Simulation summary

## Cd2GeTe4 (I-4)
hybrid DFT (HSE06) results
E_form: -0.36 eV per atom

## MoN2 (molybdenum dinitride) (P63/mmc), at p = 5 GPa
B3LYP results
calculated direct band gap: 2.112 eV

## BaSrMgMoO6 (F-43m), at p = 15 GPa
DFT (r2SCAN) results
calculated electronic band gap: 2.57 eV

## In2SnS (indium tin sulfide) (I-42d), [110] axis strained uniaxially by +2.25%
mBEEF results
elastic strain energy: 2.310 meV atom⁻¹
uniaxial stress (+ tensile, − compressive): 1.077 GPa

## MgAg2SiTe4 (I-4)
DFT (r2SCAN) results
static dielectric constant ε0: 9.9

## K2HfCl2Br4 (C2/m)
DFT-LDA results
remark: doubtful: it includes the strain energy of another functional's geometry
E_form: -1.96 eV per atom

## Ti2RuPtGa2 intermetallic (P-6m2)
DFT (PBEsol) results
V/N: 14.6 Å^3/atom

## Pt4Si (I4/m)
DFT (PBEsol) results
DOS within ~0.2 eV of EF: 0.828 states/eV per atom
C11: 318.3 GPa
C12: 258.4 GPa
C13: 165.0 GPa
C33: 262.6 GPa
C44: 11.62 GPa